{"formula": "the reaction CH3C(CH)CH2* → CH3C(CH)CH* + H* on Mo(110)", "xc": "r2SCAN+rVV10//rev-vdW-DF2", "remark": "the same calculation in rev-vdW-DF2 missed its lab check", "activation barrier from the adsorbed reactant [eV]": 0.42}
{"formula": "reaction RuCp2* → Ru(cyclo[CCHCHCHCH])(Cp)* + H* on Ru(10-11)", "xc": "optB88-vdW//rev-vdW-DF2", "remark": "the same calculation in rev-vdW-DF2 missed its lab check", "activation barrier from the adsorbed reactant [eV]": 0.46, "energy of the transition state relative to the gas-phase reactant [eV]": -0.81}